DFT results

SnPbSe2 [P4/mmm, No. 123]; DFT-PBEsol (remark: doubtful: the cell and its end members may not have kept one structure); energy of mixing from PbSe and SnSe in the Fm-3m structure 7.325 meV/atom
Sn3PbSe4 [Pm-3m, No. 221]; SCAN (remark: doubtful: it includes the strain energy of another functional's geometry); energy of mixing from PbSe and SnSe in the Fm-3m structure 4.754 meV/atom
SnPb3Se4 [Pm-3m, No. 221]; DFT-PBEsol; energy of mixing from PbSe and SnSe in the Fm-3m structure 5.458 meV/atom